First-principles data

Task: estimate the rev-vdW-DF2 result for the Al(C2H5)3Br* → Al(C2H5)3* + Br* step on the Al-terminated γ-TiAl(110) slab (remark: this method puts whole depositions too far uphill).
Answer: ΔE_rxn (species adsorbed separately) -0.11 eV

Q: What does RPBE//rev-vdW-DF2 give for adsorbed HI + adsorbed F → adsorbed HF + adsorbed I over W(110) (remark: not checked against measurements)?
A: The ΔE_rxn (species adsorbed separately) is -0.90 eV.

Task: estimate the ωB97M-V//r2SCAN+rVV10 result for the reaction EtI → I* + C2H5* (EtI = iodoethane) on a-HfO2 with a surface OH coverage of 6.7 per nm² (1.19 nm² supercell) (remark: not checked against measurements; one patch of a glass that a learned potential made).
Answer: reaction energy before product desorption, relative to the separated reactants -1.46 eV

Q: What does HSE06-D3(BJ)//r2SCAN+rVV10 give for the reaction Br* + H* → HBr(g) (recombinative desorption) at neighbouring atoms of two dimers in one row (Si-Br and Ge-H) on Si(001)-(2×1):H surface, apart from the reacting sites (2.36 nm² surface cell) (remark: not checked against measurements)?
A: The ΔE_rxn (separated products) is 3.00 eV.

Q: What does RPBE//rev-vdW-DF2 give for the reaction Mo(NH2)(CO)3* → Mo(CO)3* + NH2* on Mo/N-terminated β-Mo2N(001) (remark: this method puts whole depositions too far uphill)?
A: The ΔE_rxn (species adsorbed separately) is 0.47 eV.

Task: estimate the optB88-vdW//rev-vdW-DF2 result for the reaction Rh(chd)* + O* → Rh* + cyclo[CH(O)CH2CH2CHCHCH]* on Rh(111) (chd: 1,3-cyclohexadiene) (remark: this method puts whole depositions too far uphill).
Answer: ΔE_rxn (species adsorbed separately) 0.63 eV

Q: What does r2SCAN+rVV10//rev-vdW-DF2 give for the reaction Ni(iPr-dad)2* → Ni(CH3CH(CH3)NCHCNCH(CH3)CH3)(iPr-dad)* + H* on Si-terminated NiSi2(111) (iPr-dad: 1,4-diisopropyl-1,4-diazabutadiene) (remark: this method puts whole depositions too far uphill)?
A: The ΔE_rxn (species adsorbed separately) is -2.51 eV.

Q: What does ωB97M-V//r2SCAN+rVV10 give for the ligand transfer O* + SF4 → O-SF3* + F*, which hands F to a top Sn atom (originally bonded to 5 O) on (110) face of rutile SnO2 without adsorbates (1.29 nm² surface cell) (remark: not checked against measurements; sensitive to the slab's thickness)?
A: The reaction energy referenced to the separated reactants is -2.11 eV.

Q: What does rev-vdW-DF2//r2SCAN+rVV10 give for the reaction [C8H17S]* + Mo(CO)6 → [C8H17S]Mo(CO)5* + CO at a full inhibitor layer of 1-octanethiol (bound by OctSH + OH* → C8H17S* + H2O; 4.5 per nm²) on a-Al2O3 with a surface OH coverage of 7.2 per nm² (1.11 nm² supercell) (remark: not checked against measurements; one patch of a glass that a learned potential made; the slab has a lower form)?
A: The reaction energy before product desorption, relative to the separated reactants is 2.41 eV.

Task: estimate the rev-vdW-DF2 result for the reaction of adsorbed N2H4 with adsorbed Cl to give adsorbed NH2NH and adsorbed HCl on Mo(110) pre-covered with 8.9 Cl atoms per nm² (surface cell area 1.12 nm²) (remark: not checked against measurements; the layer rearranges into a higher form than its reference, and a lower one may exist).
Answer: ΔE_rxn (species adsorbed separately) 0.13 eV

Task: estimate the rev-vdW-DF2//r2SCAN+rVV10 result for the reaction Ru(cymene)(chd) → Ru(cymene)* + chd (Ru(cymene)(chd) = (1,3-cyclohexadiene)(p-cymene)ruthenium) on a-TiO2 with a surface OH coverage of 4.1 per nm² (1.46 nm² supercell) (remark: not checked against measurements; one patch of a glass that a learned potential made).
Answer: reaction energy before product desorption, relative to the separated reactants 0.34 eV, overall reaction energy, separated reactants to separated products 1.07 eV and E_des of the gaseous product 0.72 eV

Q: What does r2SCAN+rVV10//rev-vdW-DF2 give for the surface reaction Ir(CH2CHCH2)(CO)3* + H* ⟶ Ir(CO)3* + CH3CHCH2* on the Ir(211) slab (remark: this method puts whole depositions too far uphill)?
A: The ΔE_rxn (species adsorbed separately) is -1.58 eV.

Q: What does ωB97M-V//r2SCAN+rVV10 give for the reaction [C2H3O2]* + Ru(acac)2(CO)2 → [C2H3O2]Ru(acac)2(CO)* + CO (Ru(acac)2(CO)2 = bis(acetylacetonato)dicarbonylruthenium) at a full inhibitor layer of acetic acid (bound by AcOH + OH* → C2H3O2* + H2O; 3.4 per nm²), less one molecule per cell, on a-SiO2 with a surface OH coverage of 4.1 per nm² (1.45 nm² supercell) (remark: not checked against measurements; one patch of a glass that a learned potential made; the separated products may be too high; the slab has a lower form)?
A: The overall reaction energy, separated reactants to separated products is 0.00 eV.

Q: What does rev-vdW-DF2//r2SCAN+rVV10 give for the reaction O-H* + MoO2Cl2 → O-MoO2Cl* + HCl at a full inhibitor layer of aniline (bound by aniline + OH* → C6H6N* + H2O; 2.7 per nm²) on OH-terminated a-MoO3 (4.1 OH/nm²) as a model for molybdenum native oxide (1.46 nm² supercell) (remark: not checked against measurements; one patch of a glass that a learned potential made)?
A: The reaction energy before product desorption, relative to the separated reactants is -0.46 eV and the overall reaction energy, separated reactants to separated products is -0.03 eV.

Task: estimate the RPBE//r2SCAN+rVV10 result for the etch step *CoCl2 + *Cl → CoCl3(g) (the Co is an adatom, and takes Cl from the terrace) on Co(0001) with 1.2 Cl per nm² on its terrace (0.84 nm² cell) (remark: not checked against measurements; the open-shell product is less sure).
Answer: reaction energy including product desorption 2.71 eV and desorption energy of the volatile product 2.38 eV

Q: What does r2SCAN+rVV10 give for the etch step (*Si)SiF3 + HF(g) + H2O(g) → *SiH + H2O(g) + SiF4(g) (HF breaking the last Si-Si back bond, with H2O as the proton's relay; once the site has reacted with 2 HF) on Si(111) whose top-layer Si atoms each carry one H (1.15 nm² surface cell) (remark: not checked against measurements; the product probably lies well above its usual form)?
A: The overall reaction energy, separated reactants to separated products is -0.93 eV.

Q: What does PBE0-D3(BJ) on r2SCAN+rVV10 geometries give for the reaction Si-C + HF → Si-F + H-C of one molecule with one Si-C bond in a-SiC:H (42 at.% H, Si40C44H60) (one representative site: d(Si–C) = 1.92 Å, attacked Si neighbors 4 C, leaving C neighbors 2 H + 2 Si, ∠Si–C–X = 103°, 109°, 120° from this bond) (remark: the same calculation in r2SCAN+rVV10 missed its lab check on reaction energies; the glass is a bond-switching model)?
A: The energy of the product minus that of the free molecule plus the empty glass is -0.04 eV.

Q: What does r2SCAN+rVV10//rev-vdW-DF2 give for the surface dissociation step SiClF* + * → SiCl* + F* on Si/Ti-terminated Ti5Si3(0001) (remark: not checked against measurements; run without spin, with rev-vdW-DF2's change with spin added; the program warned about an electronic state)?
A: The ΔE_rxn (species adsorbed separately) is -0.66 eV.

Q: What does r2SCAN+rVV10 give for the reaction Si-O + H2 → Si-H + H-O of one molecule with one Si-O bond in organosilicate glass (SiCOH) with one methyl group to three Si (modelled as Si30C10O55H30) (at one 1.62 Å bond picked for a low transition state, with the attacked Si bonded to 4 O, and the leaving O to 2 Si at an angle of 122° to the bond) (remark: this method missed its lab check on reaction energies; the glass is a bond-switching model)?
A: The energy of the product minus that of the free molecule plus the empty glass is 0.90 eV.

Q: What does optB88-vdW//rev-vdW-DF2 give for the reaction SiOCH(CH2N(CH3)2)(CH3)* → dmap* + Si* on Ni(111) (dmap: 1-dimethylamino-2-propoxide) (remark: not checked against measurements)?
A: The ΔE_rxn (species adsorbed separately) is 0.43 eV.

Q: What does optB88-vdW//r2SCAN+rVV10 give for the reaction Mo(PhEt)2 → C16H19Mo* + H* (by C-H scission, on the surface's metal atoms; Mo(PhEt)2 = bis(ethylbenzene)molybdenum) at a full inhibitor layer of pyridine (bound by pyridine → C5H4N* + ½ H2; 4.5 per nm²) on bare TiN(100) (1.78 nm² cell) (remark: not checked against measurements; a structure isn't fully relaxed; other bonds change too; the inhibitors move aside, over an unknown barrier)?
A: The reaction energy before product desorption, relative to the separated reactants is 0.08 eV.

Task: estimate the RPBE//rev-vdW-DF2 result for the reaction SiBrCH3* → CH3* + SiBr* on Si-terminated C54-TiSi2(111) (remark: not checked against measurements).
Answer: ΔE_rxn (species adsorbed separately) 0.51 eV

Q: What does r2SCAN+rVV10//rev-vdW-DF2 give for the splitting of surface-bound NO into adsorbed nitrogen and oxygen atoms on Co/Si-terminated CoSi(100) (remark: not checked against measurements; the energy of spin polarization is rev-vdW-DF2's; the slab's lower magnetic state isn't used)?
A: The ΔE_rxn (species adsorbed separately) is -1.61 eV.

Task: estimate the r2SCAN+rVV10//rev-vdW-DF2 result for hydrogen transfer from adsorbed CNH2 to the Si-terminated HfSi(210) surface (b < c < a setting) to form adsorbed CNH (remark: not checked against measurements).
Answer: ΔE_rxn (species adsorbed separately) 0.25 eV

Q: What does optB88-vdW//rev-vdW-DF2 give for the reaction Ni(iPr-dad)* → Ni(CH3CH(CH2)NCHCHNCH(CH3)CH3)* + H* on Ni-terminated δ-Ni2Si(100) (axes b < a < c) (iPr-dad: 1,4-diisopropyl-1,4-diazabutadiene) (remark: this method puts whole depositions too far uphill)?
A: The ΔE_rxn (species adsorbed separately) is 0.79 eV.

Task: estimate the optB88-vdW//r2SCAN+rVV10 result for the reaction RuCp2 → C10H9Ru* + H* (by C-H scission; RuCp2 = bis(cyclopentadienyl)ruthenium) on bare platinum(111) (1.07 nm² supercell) (remark: not checked against measurements; its electronic state is in doubt).
Answer: reaction energy before product desorption, relative to the separated reactants -1.32 eV

Task: estimate the r2SCAN+rVV10 result for the reaction Si-O + HF → Si-F + H-O of one molecule with one Si-O bond in bridged organosilica glass (SiCOH) with 25% CH2 and 75% O bridges (simulated as Si32C16O48H32) (min. found across such bonds) (remark: this method missed its lab check on reaction energies; the glass is a bond-switching model).
Answer: energy of the product minus that of the free molecule plus the empty glass -0.65 eV

Task: estimate the optB88-vdW//rev-vdW-DF2 result for H transfer from EtCp* to the Ru(10-11) surface to form cyclo[C(CH2CH2)CHCHCHCH]* and H* (remark: not checked against measurements).
Answer: ΔE_rxn (species adsorbed separately) -0.23 eV

Task: estimate the r2SCAN+rVV10//rev-vdW-DF2 result for surface decomposition of RuO2* to RuO* + O* on the Al termination of RuAl(100) (remark: this method puts whole depositions too far uphill).
Answer: ΔE_rxn (species adsorbed separately) 0.44 eV

Q: What does r2SCAN+rVV10 give for the reaction Si-O + H2 → Si-H + H-O of one molecule with one Si-O bond in non-crystalline HfSiO4 (at a representative 1.65 Å Si–O bond, with the attacked Si coordinated by 4 O, and the leaving O by 1 Si and 2 Hf at 95° and 127° to that bond) (remark: this method missed its lab check on reaction energies; a learned potential made the glass; other bonds change too; the search is unsure in glasses with a metal)?
A: The energy of the product minus that of the free molecule plus the empty glass is 1.41 eV.

Q: What does optB88-vdW//rev-vdW-DF2 give for the reaction Al(N(CH3)2)Br2* → Al(N(CH3)2)Br* + Br* on Al-terminated Al3Ta(110) (remark: this method puts whole depositions too far uphill)?
A: The ΔE_rxn (species adsorbed separately) is 0.42 eV.

Q: What does RPBE//rev-vdW-DF2 give for SiI2OCH3(ads) → CH3O(ads) + SiI2(ads) on NbSi2(10-12) with Si termination (remark: not checked against measurements; the surface itself rearranges)?
A: The ΔE_rxn (species adsorbed separately) is -0.14 eV.